Formula & Space group & Case & Theory & Remark & Result \\
\hline
(110)-oriented silicon with hydrogen surface termination outside the reaction site & - & band of the symmetric C-H stretch of CH3 bonded to Si (one mode per cell) at the reacting site after the step SiH3CH3(g) → SiH2CH3* + H* (at two bonded surface atoms (bare Si and bare Si)), A_cell = 1.3 nm² & r2SCAN+rVV10 & not checked against measurements; the product may have lower forms & out-of-plane IR intensity per cell 1.9 km/mol \\
MgZnO2 & Pmc21 & Cd on Mg's site, an ordered alloy & DD-RSH-CAM & the host's gap may be too wide & (+1/0) defect level above the top of the valence band 1.23 eV; (+1/0) defect level below the bottom of the conduction band 4.50 eV \\
H-terminated Ge(001)-(2×1) except at the reaction site & - & reaction SnCl4(g) → SnCl3* + Cl* (dissociative adsorption) at the two atoms of one dimer (bare Ge and bare Ge), lateral cell area of 2.56 nm² & r2SCAN+rVV10 & - & zero-point energy correction to the reaction energy from the separated reactants to the product 0.02 eV \\
Zr–O bond cleavage in Zr(OH)₃-OZr(OH)₃ (ZrO₂ cluster model) by acetic acid in aqueous solution & - & microsolvated by 3 extra waters, 1 mol/L etchant, metal binds the entering ligand first & B3LYP-D4/C-PCM & this method missed its lab check; the metal has fewer neighbors than in many solids, so may react far more easily than its film; the metal may hold too few waters; ωB97M-V's barriers on metals are below measured ones; forms with a further bridge, which can be much lower, were left out & increase in Gibbs energy at 25 °C across the pair of points setting the barrier in ωB97M-V 47.0 kJ mol⁻¹ \\
amorphous InGaO_x (In/Ga = 2/1) & - & Ga atom (bonded to 5 O; to 4 O without the defect; 2.40 Å from the defect) at interstitial H (charge +1; as a hydroxyl; nearest metals Ga at 2.4 Å, In at 2.6 Å, Ga at 2.8 Å, Ga at 2.9 Å and In at 3.0 Å) & r2SCAN meta-GGA & such values missed their lab check; a learned potential made the glass; the sign means little, as η is near 1 & C_Q(⁷¹Ga) -23.1 MHz; η (EFG) 0.94 \\
zircon-type hafnium silicate & - & Al-N pair (Al_Si–N_O), charge +3, C1 symmetry, local vibrational mode: the only one, mainly a stretch of O-N & r2SCAN meta-GGA & its lab check passed, but had no case like this & wave number within the harmonic approximation 1795 cm^-1; ν̃_harm (¹⁴N → ¹⁵N at the defect's N) 1763 cm^-1; harmonic wavenumber after ¹⁶O → ¹⁸O isotopic substitution of one oxygen atom 1.17 Å from the defect's nitrogen 1749 cm^-1 \\
InP (110) surface, bare before adsorption, with 12.2 × 10¹⁴ Br atoms/cm² adsorbed & - & reaction 1/2 Br2(g) → Br(surface), A = 1.47 nm² per surface cell & rev-vdW-DF2//r2SCAN+rVV10 & r2SCAN+rVV10 missed its lab check on metals; a rebuilt layer, which a real surface needn't reach & mean reaction energy between zero coverage and this coverage -1.28 eV; average ΔE of reaction over the coverage range from 10.9 per nm² to the present coverage -1.14 eV \\
RuAl & Pm-3m & Nb migration by the vacancy mechanism, on Al's site, paired with a vacancy of Al & r2SCAN meta-GGA & in the lowest pair an atom of Ru has filled the Al vacancy and left its own site empty & Q_Bader(Nb), lowest-energy state 1.32 e; magnetic moment of Nb in the lowest-energy state 0.01 μB; ΔV_rel (ground state) 3.9 Å³; nearest niobium-ruthenium separation in the lowest-energy state 2.58 Å; nearest niobium-aluminum separation in the lowest-energy state 2.98 Å \\